Calculated properties

DFT-PBEsol run on monoclinic AlGa2In3N6 (Cm), under 12 GPa pressure finished: theoretical band gap = 0.79 eV
PET-OMAD-S (machine-learned potential) run on trigonal HfN4TaZr2 (P3m1), -1.5% (0001) biaxial strain, out-of-plane dimension fixed finished: ΔE vs. the undeformed cell = 10.22 meV/atom, average in-plane normal stress (+ tensile, − compressive) = -9.894 GPa
DFT (r2SCAN) run on trigonal lanthanum scandate (P3m1) finished: orientationally averaged effective hole mass (harmonic average) = 1.980 m_e
PBE+D3 run on monoclinic GeO8Si3 (P2/m) finished: theoretical band gap = 3.53 eV
DFT-PBEsol run on InGa2As3 (I-4m2), -1.6% biaxial strain in the (001) plane finished: unit cell dimension a = 4.033 Å, cell parameter along the c axis = 17.74 Å, density ρ = 5.513 g/cc, average distance from each atom to its closest neighbor = 2.476 Å, minimum first-shell distance around As = 2.451 Å, maximum first-shell As–neighbour separation r_max = 2.596 Å
optB88-vdW run on Lu2YN3 (Immm) finished: formation enthalpy = -2.10 eV per atom
HSE06@PBE run on trigonal MgSSeZn (P3m1) finished: theoretical band gap = 2.73 eV
GLLB-SC run on trigonal AlGaP2 (P3m1), under uniaxial strain of +1% in the [0001] direction, other dimensions fixed finished: orientationally averaged effective hole mass (harmonic average) = 0.357 m_e
DFT-PBE run on silver finished: bulk modulus B = 93 GPa [expt.: bulk modulus 103.6 GPa]
DFT-PBEsol run on ilmenite-type zinc metagermanate finished: second-order elastic constant C33 = 262.4 GPa, second-order elastic constant C44 = 25.80 GPa
DFT (r2SCAN) run on tetragonal HfO7Sr3Ti (I4mm) finished: cell volume per atom = 13.8 Å^3/atom
DFT-PBEsol run on SiWO5 (Pmma) finished: density ρ = 6.350 g/cc, average distance from each atom to its closest neighbor = 1.774 Å, unit cell dimension a = 7.539 Å, b = 3.643 Å, cell parameter along the c axis = 5.558 Å, mean distance between the Si site and its first-shell neighbors = 1.943 Å
DFT (r2SCAN) run on rhombohedral Co3PtSi4 (R3) (remark: doubtful: it includes the strain energy of another functional's geometry) finished: formation enthalpy = -0.41 eV per atom
DFT-PBEsol run on trigonal AlGaN2 (P3m1), uniaxial strain ε = -1% along [0001] (remark: without LO-TO splitting) finished: highest phonon wavenumber at q = 0 (without LO–TO splitting) = 774 cm^-1
MACE-MPA-0 (machine-learned potential) run on trigonal AlGaSb2 (P3m1), +2% equibiaxial strain in (11-20) finished: cell volume per atom = 30.6 Å^3/atom
GW (G0W0@PBE) run on rhombohedral AlAsGaSb (R3m), fixed GaAlPSb cell finished: theoretical min. direct gap = 1.249 eV
SevenNet-0 (machine-learned potential) run on orthorhombic HfO8Zr3 (Pmmm) finished: cell volume per atom = 11.3 Å^3/atom
DFT (r2SCAN) run on tetragonal CsF12K3V2 (P-4m2) finished: maximum atom-resolved spin moment = 0.960 Bohr magnetons
DFT-PBEsol run on rhombohedral Li2O6TiW (R3), under 9 GPa pressure finished: volumetric strain = -7.933 %
MACE-MPA-0 (machine-learned potential) run on tetragonal GeS4Sn (I-4), uniaxial strain ε = +0.8% along [100] finished: ΔE vs. the undeformed cell = 0.103 meV/atom, uniaxial normal stress (compression negative) = 0.150 GPa
DFT-PBE run on monoclinic Al3GaO8Zn2 (Cm), -1.5% equibiaxial strain in (001) finished: electron effective mass = 0.30 m_e
PBE+D3(BJ) run on HfTaS2Se2 (P3m1) finished: cell volume per atom = 21.3 Å^3/atom
DFT-PBE run on monoclinic PdPt3Si4 (Pm) finished: Pt-site bond length averaged over the 10 nearest neighbours = 2.691 Å
GLLB-SC run on monoclinic ClCu4I3 (Cm), under 2 GPa pressure finished: theoretical min. direct gap = 2.201 eV